r2SCAN gives a complex of a hafnium-on-indium substitution and fluorine at an interstitial site in InGaZnO4 (IGZO) in P2/m (with an ordered cation distribution, In sublattice site surrounded by 6 O at 2.19 Å on average, net spin moment 1 μB when the charge is +1 and 0 μB when it is 0, in a metastable geometry when it is 0) (remark: such values missed their lab check) an effective phonon energy at charge +1, +1/0 configuration coordinate of 26 meV, a reorganisation energy λ for q = 0, starting at the q = +1 equilibrium geometry of 1.51 eV, a Huang–Rhys factor in charge state 0, starting from the geometry of charge state +1 of 48 and an effective phonon energy at charge 0, +1/0 configuration coordinate of 28 meV.